First-principles data

bulk SiGe (F-43m) in which 1.56% of the silicon sites are occupied by vanadium (impurity density 3.7×10²⁰ cm⁻³), ordered alloy supercell, periodic charge-neutral doping, pristine r2SCAN lattice constants, SOC not included | r2SCAN meta-GGA (remark: not checked against measurements) | number of free holes per dopant atom 1
bulk AlSb (F-43m) in which 3.12% of the aluminum sites are occupied by magnesium (impurity density 5.4×10²⁰ cm⁻³), without spin-orbit coupling, r2SCAN+rVV10 cell size and shape kept as before doping, periodically spaced neutral dopants | HSE06 on r2SCAN geometries (remark: not checked against measurements) | number of free holes per dopant atom 1 | theoretical band gap of the pristine host 1.739 eV
F-43m 3C-SiC with 1.56% Be occupancy of the Si site (7.6×10²⁰ cm⁻³), periodic doping, neutral charge state, lattice vectors held at pristine r2SCAN values, 3m symmetry at the dopant, SOC off | LAK on r2SCAN geometries (remark: not checked against measurements; another form is close in energy, and other methods may prefer it; one dopant per cell can't show mixed charge states) | number of free holes per dopant atom 1
Si3Ge:In (P-4m2, [In] = 3.8×10²⁰ cm⁻³, 3.12% of Ge sites), ordered alloy supercell, periodic charge-neutral doping, pristine r2SCAN lattice constants, SOC not included | TASK on r2SCAN geometries (remark: not checked against measurements) | number of free holes per dopant atom 1
BAs (F-43m) with 6.25% of the B atoms replaced by Cd (2.3×10²¹ cm⁻³), periodic charge-neutral doping, pristine r2SCAN lattice constants, SOC not included | TASK on r2SCAN geometries (remark: not checked against measurements; one dopant per cell can't show mixed charge states) | number of free holes per dopant atom 1
AlAs (F-43m) with 6.25% of the Al atoms replaced by Be (1.4×10²¹ cm⁻³), periodic charge-neutral doping, pristine r2SCAN lattice constants, SOC not included | r2SCAN meta-GGA (remark: not checked against measurements) | number of free holes per dopant atom 1
Sb-substituted 2H-MoS2 (P63/mmc, 2.08% of S replaced, N_Sb = 7.7×10²⁰ cm⁻³), bulk layered compound, periodic impurities in the neutral charge state, lattice vectors from r2SCAN+rVV10 before doping, SOC off | TASK on r2SCAN+rVV10 geometries (remark: not checked against measurements; one dopant per cell can't show mixed charge states) | number of free holes per dopant atom 1
Nb-substituted 2H-MoTe2 (P63/mmc, 4.17% of Mo replaced, N_Nb = 5.4×10²⁰ cm⁻³), bulk layered compound, periodic impurities in the neutral charge state, lattice vectors from r2SCAN+rVV10 before doping, SOC off | r2SCAN on r2SCAN+rVV10 geometries (remark: not checked against measurements) | number of free holes per dopant atom 1